[r2SCAN with spin–orbit coupling] MgVPt2 [No. 123]: magnetic anisotropy constant = 1.06 MJ/m³, magnetic anisotropy energy = 0.40 meV per magnetic atom
[r2SCAN+rVV10] RbTlAu2S2 [No. 38], 197Au Mössbauer resonance: quadrupole splitting (Au) = -5.67 mm/s, field gradient Vzz (Au) = -53.4 ×10²¹ V/m², field gradient's asymmetry (Au) = 0.08
[r2SCAN+rVV10] KAuPaTe3 [No. 63]: field gradient Vzz (Au) = -5.12 ×10²¹ V/m², field gradient's asymmetry (Au) = 0.06, quadrupole coupling size (Au) = 67.7 MHz, highest NQR line (Au) = 33.9 MHz
[r2SCAN+rVV10] hexagonal Ru(10-11)/hexagonal SrTa4O11(10-12) (remark: this method failed a lab check: work of separation): work of separation = 1.69 J/m²
[HSE06] alpha-SnS [No. 62], Sn_{i}: transition level above valence band (+4/+3) = 0.16 eV, transition level below conduction band (+4/+3) = 1.02 eV, transition level above valence band (+3/+2) = 0.17 eV, transition level below conduction band (+3/+2) = 1.01 eV, transition level above valence band (+2/0) = 0.77 eV, transition level below conduction band (+2/0) = 0.41 eV
[r2SCAN with HSE06 band edges] Ba3ZnON2 [P4/mmm], Pm on Ba's site, site 2h at 0.5 0.5 0.28, in the growth that favours it most (remark: further charges may be stable): formation energy with Fermi level at valence band top (charge +1) = -0.40 eV, formation energy with Fermi level at valence band top (charge 0) = 0.89 eV
[GW (G0W0 from HSE06)] Bi5CuS8 [C2]: calculated least direct gap = 0.83 eV
[r2SCAN with HSE06 band edges] CaBi2HfO6 [No. 146], Al_{Hf}, in the growth that favours it most: formation energy with Fermi level at valence band top (charge -1) = 2.32 eV
[r2SCAN] Ni4IrSn [No. 12], 193Ir Mössbauer resonance: quadrupole splitting (Ir) = 0.50 mm/s, field gradient Vzz (Ir) = 2.96 ×10²¹ V/m², field gradient's asymmetry (Ir) = 0.74
[r2SCAN] LaNiAu [No. 14]: field gradient Vzz (Au) = 23.7 ×10²¹ V/m², field gradient's asymmetry (Au) = 0.44, quadrupole coupling size (Au) = 314 MHz, highest NQR line (Au) = 162 MHz
[HSE06 with spin–orbit coupling] hexagonal LaCl3, electrons in the conduction band: Seebeck coefficient at 900 K (doping 1e+18 per cm³) = -690 μV/K, Seebeck coefficient at 900 K (doping 1e+19 per cm³) = -492 μV/K, Seebeck coefficient at 900 K (doping 1e+20 per cm³) = -298 μV/K, Seebeck coefficient at 900 K (doping 1e+21 per cm³) = -138 μV/K
[HSE06 with spin–orbit coupling] kappa-Ga2O3 [Pna21], holes (remark: The holes are so heavy that they may hop rather than move in bands, which the calculation assumes): highest power factor over relaxation time (300 K) = 8.4 ×10¹⁰ W/(m K² s), highest power factor over relaxation time (600 K) = 9.6 ×10¹⁰ W/(m K² s), highest power factor over relaxation time (900 K) = 10 ×10¹⁰ W/(m K² s)
[r2SCAN+rVV10] NbIrSe4 [No. 8], 193Ir Mössbauer resonance: quadrupole splitting (Ir) = 1.81 mm/s, field gradient Vzz (Ir) = 11.4 ×10²¹ V/m², field gradient's asymmetry (Ir) = 0.44
[r2SCAN] CsPoF6 [R-3m]: distance to the next valence band of its spin = 0.00 eV
[r2SCAN] NaHgIn [No. 187]: daylight through a 10 nm film = 36 %
[r2SCAN+rVV10] GeOSe [No. 14]: rms displacement along one axis at 298 K (Ge) = 0.113 Å, rms displacement along one axis at 298 K (O) = 0.148 Å, rms displacement along one axis at 298 K (Se) = 0.151 Å
[r2SCAN] SrPdTeO6 [P312]: electron polaron mass = 6.1 m_e, hole polaron mass = 13 m_e
[r2SCAN] Lu2W3O12 [No. 60]: rms displacement along one axis at 298 K (Lu) = 0.098 Å, rms displacement along one axis at 298 K (W) = 0.106 Å, rms displacement along one axis at 298 K (O) = 0.167 Å
[r2SCAN+rVV10 shifted to the HSE06 gap] Na(BF4)2 [No. 12]: calculated onset above band gap = 0.12 eV
[r2SCAN with spin–orbit coupling] MnIrAl2 [No. 139]: orbital moments (spins along c, Mn) = 0.069 μB, orbital moments (spins along a, Mn) = 0.042 μB
[r2SCAN with HSE06 band edges] BaMgAsF [No. 129], F_{As}, in the growth that favours it most (remark: further charges may be stable): formation energy with Fermi level at valence band top (charge +1) = 0.28 eV
[HSE06] K2NiCrSe4 [Fddd]: calculated band gap = 0.7 eV
[r2SCAN with spin–orbit coupling] Fe2Rh6Pd [No. 12]: orbital moments (spins along [0.16 0 1], Fe) = 0.061 μB, orbital moments (spins along b, Fe) = 0.058 μB
[r2SCAN+rVV10] AgCuGa2Te2Se2 [No. 5]: rms displacement at 298 K (Ga, a) = 0.114 Å, rms displacement at 298 K (Ga, b) = 0.108 Å, rms displacement at 298 K (Ga, c) = 0.113 Å, rms displacement at 298 K (Te, a) = 0.112 Å, rms displacement at 298 K (Te, b) = 0.111 Å, rms displacement at 298 K (Te, c) = 0.107 Å